Simulation summary

SevenNet-l3i5 (machine-learned potential) run on zirconium tantalum niobium nitride ZrTa2NbN4 [P-6m2] finished: bulk modulus K = 333 GPa
PET-OMat-S (machine-learned potential) run on Cd3SSe6Zn4 [Cm] finished: bulk modulus K = 51 GPa
EAM (force field) run on Pd2Ag5 [C2/c] finished: bulk modulus K = 112 GPa
MACE-MPA-0 (machine-learned potential) run on RhCu5 [R32] finished: bulk modulus K = 150 GPa
PET-OMat-S (machine-learned potential) run on intermetallic ScZr2In3 [Cmmm] finished: bulk modulus K = 81 GPa
MACE-MPA-0+D3(BJ) (machine-learned potential) run on Li2SnS3 [Cmc21] finished: bulk modulus K = 37 GPa
SevenNet-l3i5 (machine-learned potential) run on niobium molybdenum aluminum carbide Nb2Mo2AlC3 [P63/mmc] finished: bulk modulus K = 195 GPa
HSE06 run on GeScSe [P4/nmm] finished: bulk modulus K = 86 GPa